Computed values

## surface reaction H2O_ads + I_ads → HI_ads + OH_ads on Si-terminated tetragonal WSi2(112)
rev-vdW-DF2 results
remark: this method missed its lab check; a lower minimum lies just before the saddle; the top lies below the separated reactants or products
activation barrier from the separately adsorbed reactants: 0.29 eV

## Si0.5Ge0.5(100)-(2×1), with one Cl on each dimer atom, etch step (*Si)2SiCl2 → the surface without it + SiCl2(g) (SiCl2 leaving; once the site has reacted with 1 Cl2), at the Si that starts bonded to Cl at 2.04, Cl at 2.06, Si at 2.33 and Si at 2.33 Å, whose 2.33 Å bond breaks, 1.22 nm² cell
r²SCAN+rVV10 results
remark: includes the strain of a crowded layer; one random arrangement of the alloy
zero-point correction to the reaction energy (to the separated products): -0.10 eV

## substitutional N at the O site in amorphous Ga2O3, site: O, original bonds: O–Ga 1.79 Å, O–Ga 1.86 Å, O–Ga 1.98 Å
DD-PBE0 results
remark: a learned potential made the glass; not checked against measurements, and a related check on crystals missed; a single hole may be bound too weakly; one site in one model
transition level below conduction band (+1/0): 2.91 eV
transition level below conduction band (0/-1): 1.84 eV
transition level above valence band (+1/0): 1.82 eV
transition level above valence band (0/-1): 2.89 eV

## outward diffusion of O at the Ni-terminated δ-Ni2Si(100) surface, axes b < a < c, the most weakly bound atom of an adsorbed layer of 5.7 O atoms/nm² (3 per cell), with the others left on the surface, from its most stable site 2.15 to 4.3 Å deep to that up to 2.15 Å deep
r²SCAN+rVV10 on rescaled rev-vdW-DF2 geometries results
remark: not checked against measurements; a whole plane shifted sideways, so it may depend on the slab's size
overall barrier (without zero-point energy): 1.28 eV

## Ru2Si (Pnma), free-standing 0.43 nm diameter [100] nanowire, 6 atoms per repeat, as Ru4Si2, 300 K, current along the wire
DFT-r2SCAN results
remark: not checked against measurements; magnetic here, unlike the bulk, perhaps spuriously
ballistic conductance (Fermi level shifted by -0.2 eV): 2.16 G₀
ballistic conductance (Fermi level shifted by -0.1 eV): 1.54 G₀
ballistic conductance (Fermi level shifted by +0.1 eV): 1.12 G₀
ballistic conductance (Fermi level shifted by +0.2 eV): 1.06 G₀

## 4H-SiC (11-20) surface with all dangling bonds capped by H, neutral P atom on Si's site, surface cell area 1.07 nm²
r²SCAN+rVV10 results
remark: this method missed its lab check
segregation energy from the fifth atomic layer to the top atomic layer (negative if favourable): -0.18 eV
segregation energy from the fifth atomic layer to the second atomic layer (negative if favourable): -0.06 eV
segregation energy from the fifth atomic layer to the third atomic layer (negative if favourable): 0.02 eV
segregation energy from the fifth atomic layer to the fourth atomic layer (negative if favourable): -0.01 eV
segregation energy from the fifth atomic layer to the top atomic layer, with that site's H gone to the gas as ½ H2 (negative if favourable): -1.63 eV

## thermal ALD of TiSi2 on Si-terminated C54-TiSi2(111) from Ti(CH3)2Cp2, then SiH4, doses: 10 Pa for 2 s then 100 Pa for 10 s, with 5 s purges
a mean-field microkinetic model on r²SCAN+rVV10//rev-vdW-DF2 (worse than guessing on published processes) results
remark: this model missed its lab check; the model has no sink for the precursor's carbon, so any that stays limits growth; saturation is unsure, as dense layers rebuild the surface; no growth of TiSi2, with solid SiC favoured; that may be false, as this functional puts deposition too far uphill
net Si growth per cycle (100 °C): 0.00 atoms/nm²
net Ti growth per cycle (100 °C): 0.00 atoms/nm²
net Si growth per cycle (200 °C): 0.00 atoms/nm²
net Ti growth per cycle (200 °C): 0.00 atoms/nm²
net Si growth per cycle (300 °C): 0.00 atoms/nm²
net Ti growth per cycle (300 °C): 0.00 atoms/nm²

## gas-phase dissociation AgCl(CNMe) → Ag(CNMe) + Cl, CNMe: methyl isocyanide
r²SCAN-D4//ωB97X-D3(BJ) results
remark: not checked against measurements
bond dissociation energy at 0 K: 4.59 eV